First-principles data

- monoclinic HfO2 (space group P21/c), Ti on Hf's site next to interstitial Li, charge -1, spin 1, about C1 symmetry, nucleus: O with 2 Hf at 2.00 to 2.08 Å, 1 Li at 2.07 Å and 1 Ti at 2.19 Å, 2.19 Å from the atom with the most spin: HSE06 hybrid DFT p-projected spin magnetization within the atom's PAW sphere 0.001 electrons
- niobium (space group Im-3m, No. 229), vacancy-assisted diffusion of substitutional titanium on niobium sites, path: the lowest for long-range travel: DFT (PBEsol) (remark: a rival form or path lies close; an unconfirmed saddle; this method missed its lab check) volume of migration, defined as +∂Em/∂p -0.5 Å³
- an O vacancy near the interface of SiO2 on Si0.75Ge0.25(001) strained to Si, 5.7 Å into the amorphous SiO2 from interface 1, total charge 0, reaction: Si-Si + HCl → Si-Cl + H-Si: r2SCAN+rVV10 + transition-state theory with a kT/h prefactor (remark: one path at one site in one model; an end point may not be fully relaxed; may include a change elsewhere in the stack; more than one step, with one saddle converged; not checked against measurements) log10 of the ZPE-corrected reverse rate constant in s⁻¹ at 125 °C -19.2, log10 of the ZPE-corrected reverse rate constant in s⁻¹ at 400 °C -5.8
- gaseous GeH(NH2), name: amidohydridogermanium: G0W0@ωB97X-D3(BJ)//ωB97X-D3(BJ) (remark: not checked against measurements) binding energy of occupied level 6 counted down from the HOMO, degenerate levels counted once 26.7 eV